Task: estimate the r2SCAN result for Ba3Rh2HfO9 [P-3m1].
Answer: magnetic Curie temperature 258 K, mean-field estimate of the ordering temperature 431 K, Curie–Weiss temperature 431 K and energy span of the magnon dispersion 522 meV

Task: estimate the r2SCAN+rVV10 result for Cs2Rb3SrBr6 [C2/m].
Answer: PDOS(EF) of strontium 4d orbitals per eV per atom of Sr 0.30 and PDOS(EF) of bromine 4p orbitals per eV per atom of Br 0.018

Task: estimate the r2SCAN result for Mg2AgBi [P4/mmm].
Answer: ΔEf -0.1 eV per atom

Task: estimate the HSE06 result for C30H35N3O4 [P1].
Answer: calculated minimum direct band gap 4.42 eV and calculated Eg^SOC 4.39 eV

Q: What does r2SCAN give for SrPt2InSn [P21/m]?
A: The ωp is 4.18 eV, the RMS Fermi velocity is 5.76 ×10⁵ m/s, the ρλ is 17.1 ×10⁻¹⁶ Ω m², the lowest free-carrier plasma energy is 3.36 eV, the maximum Drude plasma frequency is 5.00 eV and the ρ0λ along the best axis is 12.1 ×10⁻¹⁶ Ω m².

Q: What does r2SCAN give for Li2BeCl4 [Pnma]?
A: The conduction-band density-of-states effective mass is 0.50 mₑ, the Nc at 300 K is 9e+18 cm⁻³, the energy separation between the two lowest conduction bands is 0.53 eV, the hole eff. mass is 2.9 mₑ, the hole DOS effective mass is 2.6 mₑ and the effective density of states for holes at T = 300 K is 1.1e+20 cm⁻³.

Task: estimate the r2SCAN result for NaAgMoO4 [Pnma].
Answer: shear modulus 19.8 GPa, modulus of elasticity in tension 52.6 GPa, ν 0.33, D_calc 4.74 g/cm3, bulk modulus 49.5 GPa and universal anisotropy index A^U 0.33

Task: estimate the r2SCAN+rVV10 result for UV2Se6 [C2/m].
Answer: occupied Se 4p band center relative to the Fermi level -2.47 eV